DFT results

compound & system & functional & remark & result \\
\hline
bare (001) surface of monoclinic HfO$_{2}$ & etch step *HfBr2 + HBr(g) → *HfBr2-Br + H (on 1 O), where Br is shared with Hf (HBr splitting its H-Br bond; once the site has reacted with 2 HBr), 1.06 nm² cell & RPBE//r²SCAN+rVV10 & not checked against measurements; the surface is metastable, as it has a lower form & E$_{ads}$ of the reactant prior to reaction (more negative = stronger binding) 0.11 eV \\
the reaction HfI4* + SiH3* → HfI3* + SiH3I* on Si-terminated HfSi(210) (axes b < c < a) & - & optB88-vdW//rev-vdW-DF2 & this method puts whole depositions too far uphill & ΔE$_{rxn}$ (species adsorbed separately) 0.30 eV \\